Calculated properties

We ran r2SCAN+SOC + Boltzmann transport with a constant relaxation time on La3Ru8B6 (space group Fmmm) (relaxed using the r2SCAN functional, a the shortest axis and c the longest) (remark: the same calculation in r2SCAN missed its lab check on Hall coefficients for a constant mean free path; a component's sign depends on the scattering that is assumed) and found that its ordinary RH at 295 K (H ∥ a, low-field limit, negative if electron-like) is 1.28 ×10⁻¹⁰ m³/C, its normal Hall coefficient at 295 K (low field along b, negative for n-type conduction) is 2.50 ×10⁻¹⁰ m³/C, its low-field ordinary Hall coefficient RH at 295 K for B ∥ c is -1.73 ×10⁻¹⁰ m³/C and its ordinary Hall coefficient R0 in the weak-field limit at 295 K, averaged over directions (negative for electron-like carriers) is 0.681 ×10⁻¹⁰ m³/C.
We ran r2SCAN+SOC + Boltzmann transport with a constant relaxation time on Ir2Si (space group Pnma) (r²SCAN geometry, b < a < c setting) (remark: the same calculation in r2SCAN missed its lab check on Hall coefficients for a constant mean free path; a component's sign depends on the scattering that is assumed) and found that its ordinary RH at 295 K (H ∥ a, low-field limit, negative if electron-like) is 5.49 ×10⁻¹⁰ m³/C, its normal Hall coefficient at 295 K (low field along b, negative for n-type conduction) is 0.318 ×10⁻¹⁰ m³/C, its low-field ordinary Hall coefficient RH at 295 K for B ∥ c is 0.887 ×10⁻¹⁰ m³/C and its ordinary Hall coefficient R0 in the weak-field limit at 295 K, averaged over directions (negative for electron-like carriers) is 2.23 ×10⁻¹⁰ m³/C.
When ScNiSn (space group P-62m) (cell and coordinates from the r²SCAN meta-GGA) is calculated with HSE06 + Boltzmann transport with a constant mean free path (remark: the same calculation in r2SCAN missed its lab check; so anisotropic that a polycrystal's value can lie far from the mean), the ordinary RH at 295 K (H ∥ a, low-field limit, negative if electron-like) is 0.182 ×10⁻¹⁰ m³/C, the low-field ordinary Hall coefficient RH at 295 K for B ∥ c is 11.4 ×10⁻¹⁰ m³/C and the ordinary Hall coefficient R0 in the weak-field limit at 295 K, averaged over directions (negative for electron-like carriers) is 3.92 ×10⁻¹⁰ m³/C.
When ZrCuSi2 (space group P4/nmm) (cell and coordinates from the r²SCAN meta-GGA) is calculated with HSE06 + Boltzmann transport with a constant mean free path (remark: the same calculation in r2SCAN missed its lab check), the ordinary RH at 295 K (H ∥ a, low-field limit, negative if electron-like) is 6.64 ×10⁻¹⁰ m³/C, the low-field ordinary Hall coefficient RH at 295 K for B ∥ c is 1.89 ×10⁻¹⁰ m³/C and the ordinary Hall coefficient R0 in the weak-field limit at 295 K, averaged over directions (negative for electron-like carriers) is 5.06 ×10⁻¹⁰ m³/C.
When SrHg2 (space group P6/mmm) (r2SCAN structure) is calculated with r2SCAN+SOC + Boltzmann transport with a constant relaxation time (remark: the same calculation in r2SCAN missed its lab check on Hall coefficients for a constant mean free path; the lattice has imaginary phonons at 295 K in one or more functionals; a component's sign depends on the scattering that is assumed), the ordinary RH at 295 K (H ∥ a, low-field limit, negative if electron-like) is 1.64 ×10⁻¹⁰ m³/C, the low-field ordinary Hall coefficient RH at 295 K for B ∥ c is 15.8 ×10⁻¹⁰ m³/C and the ordinary Hall coefficient R0 in the weak-field limit at 295 K, averaged over directions (negative for electron-like carriers) is 6.38 ×10⁻¹⁰ m³/C.
When HfBeSi (space group P6_3/mmc) (cell and coordinates from the r²SCAN meta-GGA) is calculated with LAK + Boltzmann transport with a constant relaxation time (remark: the same calculation in r2SCAN missed its lab check on Hall coefficients for a constant mean free path; a component's sign depends on the scattering that is assumed), the ordinary RH at 295 K (H ∥ a, low-field limit, negative if electron-like) is 1.17 ×10⁻¹⁰ m³/C, the low-field ordinary Hall coefficient RH at 295 K for B ∥ c is -30.4 ×10⁻¹⁰ m³/C and the ordinary Hall coefficient R0 in the weak-field limit at 295 K, averaged over directions (negative for electron-like carriers) is -9.35 ×10⁻¹⁰ m³/C.
We ran r2SCAN+SOC + Boltzmann transport with a constant relaxation time on BaNb7O9 (space group P4/mmm) (cell and coordinates from the r²SCAN meta-GGA) (remark: the same calculation in r2SCAN missed its lab check on Hall coefficients for a constant mean free path; so anisotropic that a polycrystal's value can lie far from the mean) and found that its ordinary RH at 295 K (H ∥ a, low-field limit, negative if electron-like) is 0.988 ×10⁻¹⁰ m³/C, its low-field ordinary Hall coefficient RH at 295 K for B ∥ c is -1.88 ×10⁻¹⁰ m³/C and its ordinary Hall coefficient R0 in the weak-field limit at 295 K, averaged over directions (negative for electron-like carriers) is 0.031 ×10⁻¹⁰ m³/C.
When MgCu4In (space group F-43m) (cell and coordinates from the r²SCAN meta-GGA) is calculated with HSE06 + Boltzmann transport with a constant relaxation time (remark: the same calculation in r2SCAN missed its lab check on Hall coefficients for a constant mean free path; the mean Hall coefficient's sign depends on the scattering that is assumed), the low-field ordinary Hall constant at 295 K (positive if hole-like) is -0.149 ×10⁻¹⁰ m³/C.